rev-vdW-DF2 run on Ag3Rb11O5 (space group R3m, rhombohedral) finished: density = 4.38 g/cm³, states at Fermi level = 0.22 per eV per atom
DFT-r2SCAN run on Ta3Ru (space group Fm-3m), (211) surface finished: work function = 4.00 eV
DFT-r2SCAN run on GaCoV6 (space group P4/mmm, tetragonal) finished: formation energy = -0.12 eV/atom
r2SCAN+rVV10 run on Bi4Na3O4Cl7 (space group I4/mmm, tetragonal) finished: shear modulus = 24 GPa, Young's modulus = 61 GPa
DFT-r2SCAN run on YRe2AlC (space group Cmcm) finished: volume = 16.1 Å³/atom
r2SCAN+U run on Ta4Cu2O11 (space group P2/c, monoclinic) finished: shear modulus = 50 GPa, Young's modulus = 139 GPa
Boltzmann equation in the hybrid HSE06 run on PdF2-type cobalt difluoride, temperature: 300 (remark: without scattering by spins) finished: mean lattice thermal conductivity at 300 K by the Boltzmann equation in HSE06 = 5.24 W/(m K), lattice thermal conductivity in its worst direction at 300 K by the Boltzmann equation in HSE06 = 5.24 W/(m K), ratio of the best direction's lattice thermal conductivity to the worst's at 300 K by the Boltzmann equation in HSE06 = 1.00
r2SCAN+rVV10 run on BaAg2(O2)Br2 (space group I4/mmm) finished: volume = 20.8 Å³/atom
DFT-r2SCAN run on Zn2GeSiN4 (space group P21, monoclinic) finished: shear modulus = 114 GPa, Young's modulus = 288 GPa
HSE06+D3 run on NbTiKO5 (space group Pnma, orthorhombic) finished: volume = 14.3 Å³/atom
r2SCAN+U run on WAlOF5 (space group I4/m, tetragonal) (remark: the magnetic order is undecided) finished: magnetic moment = 0.25 μB/atom
DFT-r2SCAN run on Al6ZnCa3O13 (space group R3m, rhombohedral) finished: density = 2.84 g/cm³, energy above competing phases = 73 meV/atom, cohesive energy = 5.99 eV/atom
an optimally tuned hybrid run on Ca7Si16O39 (space group R3) finished: computed band gap = 6.25 eV
DFT-PBEsol run on Mg3GaN (space group Pm-3m) finished: bulk modulus = 77 GPa
r2SCAN+rVV10 run on ZnGa4P4S (space group R3m) finished: lattice thermal conductivity along a at 300 K by the Boltzmann equation in r2SCAN = 36.10 W/(m K), lattice thermal conductivity along b at 300 K by the Boltzmann equation in r2SCAN = 36.10 W/(m K), lattice thermal conductivity along c at 300 K by the Boltzmann equation in r2SCAN = 26.12 W/(m K), free path beyond which half of the heat is carried at 300 K by the Boltzmann equation in r2SCAN = 338.1 nm, mean lattice thermal conductivity with one isotope of each element at 300 K by the Boltzmann equation in r2SCAN = 34.88 W/(m K), share of the heat-carrying phonons' scattering that is by four-phonon collisions at 300 K by the Boltzmann equation in r2SCAN = 15.3 %
r2SCAN+rVV10 run on Ta4Ti4SrBa3Na4O24 (space group R3m, rhombohedral) finished: formation energy = -3.19 eV/atom
DFT-r2SCAN run on Ag3YOBr4 (space group P4/nmm, tetragonal) finished: bulk modulus = 41 GPa
HSEsol run on AlBe3AsTe3 (space group Pmn21, orthorhombic) finished: volume = 22.1 Å³/atom
r2SCAN+U, at 0 K, by one route run on MoO3-II (space group P21/m) finished: spontaneous polarisation = 0 μC/cm²
Eliashberg theory (on r2SCAN's linear response, with PBEsol's spin-orbit correction) run on ThLa3Si8 (space group C222, orthorhombic) finished: Sommerfeld coefficient γ in r2SCAN, with any correction for spin-orbit coupling = 22.50 mJ/(mol K²), superconducting temperature by anisotropic Eliashberg theory in r2SCAN, with any correction for spin-orbit coupling = 3.3 K, electron-phonon coupling λ = 0.61, superconducting temperature by isotropic Eliashberg theory = 3.2 K, spread of the superconducting gap over the Fermi surface in r2SCAN, with any correction for spin-orbit coupling = 24 %, London penetration depth without defects in r2SCAN, with any correction for spin-orbit coupling = 51 nm
DFT-r2SCAN run on L12 PtCo3(110) finished: work function = 4.63 eV
r2SCANh run on oxygen difluoride (space group Aea2, orthorhombic) finished: computed least direct gap = 5.19 eV, density = 1.93 g/cm³, energy above competing phases = 82 meV/atom
DFT-r2SCAN run on Ag2Hg (space group Immm), (010) surface finished: surface energy = 0.82 J/m2
DFT-r2SCAN run on In2Ca2O5 (space group Pnma, orthorhombic) finished: lattice thermal conductivity along a at 300 K by the Boltzmann equation in r2SCAN = 4.35 W/(m K), lattice thermal conductivity along b at 300 K by the Boltzmann equation in r2SCAN = 3.71 W/(m K), lattice thermal conductivity along c at 300 K by the Boltzmann equation in r2SCAN = 3.68 W/(m K), free path beyond which half of the heat is carried at 300 K by the Boltzmann equation in r2SCAN = 26.9 nm, mean lattice thermal conductivity with one isotope of each element at 300 K by the Boltzmann equation in r2SCAN = 3.94 W/(m K), share of the heat-carrying phonons' scattering that is by four-phonon collisions at 300 K by the Boltzmann equation in r2SCAN = 5.9 %